compound	system	functional	remark	intensity-weighted band center in the harmonic approximation [cm^-1]	anharmonic vibrational frequency in the Morse approximation [cm^-1]	harmonic freq. (deuterated, H → D) [cm^-1]
amorphous SiO2 with 4.1 OH per nm²	band of the antisymmetric C-H stretch of CH3 bonded to C (2 modes per cell) at the reacting site after the step (O)2Hf(NEtMe)2* + H2O → (O)2Hf(NEtMe)(OH)* + HNEtMe (earlier: Hf(NEtMe)4 binds at O-H and loses NEtMe as HNEtMe, then the grafted group loses NEtMe as HNEtMe to another O-H), 1.5 nm² cell	r2SCAN+rVV10	such values missed their lab check in r2SCAN+rVV10; one small patch, and a learned potential made the glass; the product may have lower forms	3100	2971	2296